DFT results

| Crystal | Symmetry | Theory | Result |
|---|---|---|---|
| Sc₃CoSi₂ | Pnma | r²SCAN | width of the hyperbolic range of photon energy 0.00 eV; chroma C* 3; lightness L* 75.3; redness a* 0.00; yellowness b* 3; least plasma energy over polarisations 1.22 eV |
| CoAl6 | Cmcm | r2SCAN+rVV10 | width of the hyperbolic range of photon energy 0.00 eV; chroma C* 4; lightness L* 86; redness a* 0.00; yellowness b* 4; least plasma energy over polarisations 4.56 eV |
| Zr4C3N | R-3m | r²SCAN | width of the hyperbolic range of photon energy 0.00 eV; chroma C* 5; lightness L* 67; redness a* -5; yellowness b* -2; least plasma energy over polarisations 3.25 eV |
| antiperovskite La₃InC | - | r²SCAN | width of the hyperbolic range of photon energy 0.00 eV; chroma C* 6; lightness L* 76; redness a* 3; yellowness b* 5; least plasma energy over polarisations 2.10 eV |
| CrTiVTe₄ | Cm | r²SCAN | width of the hyperbolic range of photon energy 0.00 eV; chroma C* 3; lightness L* 66; redness a* -1; yellowness b* -3; share of sunlight that a flat surface absorbs 62 % |
| La₂YIr | Pnma | r²SCAN | width of the hyperbolic range of photon energy 0.00 eV; chroma C* 7; lightness L* 78; redness a* 2; yellowness b* 7; least plasma energy over polarisations 1.90 eV |
| NbCuGe | Pnma | r²SCAN | width of the hyperbolic range of photon energy 0.00 eV; chroma C* 2; lightness L* 77; redness a* 0.00; yellowness b* 2; least plasma energy over polarisations 1.82 eV |
| Y₂NiB₁₀ | Pbam | r²SCAN | width of the hyperbolic range of photon energy 0.00 eV; chroma C* 7; lightness L* 70; redness a* 0.00; yellowness b* 6.5; least plasma energy over polarisations 2.71 eV |
| Lu₁₁Ge₁₀ | I4/mmm | r²SCAN | width of the hyperbolic range of photon energy 0.00 eV; chroma C* 1; lightness L* 75; redness a* 1; yellowness b* -1; least plasma energy over polarisations 1.16 eV |
| Pd₅Te₆ | C2/m | r²SCAN | width of the hyperbolic range of photon energy 0.00 eV; chroma C* 13; lightness L* 90; redness a* -2; yellowness b* 12; least plasma energy over polarisations 4.12 eV |
| ScNi | Pm-3m | r²SCAN | width of the hyperbolic range of photon energy 0.00 eV; chroma C* 8; lightness L* 64; redness a* 7; yellowness b* -4; least plasma energy over polarisations 6.58 eV |
| Fe3Co4Si | I4/mmm | r²SCAN | width of the hyperbolic range of photon energy 0.00 eV; chroma C* 2; lightness L* 78; redness a* 1; yellowness b* 1; least plasma energy over polarisations 5.76 eV |
| Cu₃Be | P4/mmm | r²SCAN | width of the hyperbolic range of photon energy 0.00 eV; chroma C* 11; lightness L* 91; redness a* 3; yellowness b* 10; least plasma energy over polarisations 8.46 eV |
| La₂CuBi₄ | P-4m2 | r²SCAN | width of the hyperbolic range of photon energy 0.22 eV; chroma C* 2; lightness L* 71; redness a* 0.00; yellowness b* -2; least plasma energy over polarisations 1.77 eV |
| Ti₃Si | P4₂/n | r²SCAN | width of the hyperbolic range of photon energy 0.00 eV; chroma C* 3; lightness L* 77; redness a* -1; yellowness b* 3; least plasma energy over polarisations 0.78 eV |
| D1a WNi₄ | - | r²SCAN | width of the hyperbolic range of photon energy 0.00 eV; chroma C* 3; lightness L* 83.2; redness a* -2; yellowness b* -2; least plasma energy over polarisations 2.95 eV |
| Sc₃SbSe₂ | P-3m1 | r²SCAN | width of the hyperbolic range of photon energy 0.00 eV; chroma C* 8; lightness L* 64; redness a* 3; yellowness b* 7; least plasma energy over polarisations 3.30 eV |
| FeSiB | Cmcm | r²SCAN | width of the hyperbolic range of photon energy 0.40 eV; chroma C* 2; lightness L* 72; redness a* 2; yellowness b* 0.0; least plasma energy over polarisations 3.01 eV |
| sodium thallide (NaTl) | Cmcm | r²SCAN | width of the hyperbolic range of photon energy 0.00 eV; chroma C* 7; lightness L* 87; redness a* 2; yellowness b* 6; least plasma energy over polarisations 3.10 eV |
| BaLa₈Co₄ | I4/m | r²SCAN | width of the hyperbolic range of photon energy 0.00 eV; chroma C* 1; lightness L* 80; redness a* 1; yellowness b* 0.0; least plasma energy over polarisations 1.67 eV |
| Y2Co2Zn | Immm | r²SCAN | width of the hyperbolic range of photon energy 0.00 eV; chroma C* 3; lightness L* 77.2; redness a* 2; yellowness b* -1; least plasma energy over polarisations 3.13 eV |
| SmZrSn | I4/mmm | r²SCAN | width of the hyperbolic range of photon energy 0.00 eV; chroma C* 6; lightness L* 74.4; redness a* 0.00; yellowness b* 6; least plasma energy over polarisations 2.27 eV |
| PrRh₆P₄ | P-6 | r²SCAN | width of the hyperbolic range of photon energy 0.00 eV; chroma C* 3; lightness L* 77; redness a* -3; yellowness b* 0.0; least plasma energy over polarisations 1.80 eV |
| Nb₂Ni₅ | Ibam | r²SCAN | width of the hyperbolic range of photon energy 0.00 eV; chroma C* 1; lightness L* 83; redness a* 0.00; yellowness b* 1; least plasma energy over polarisations 2.30 eV |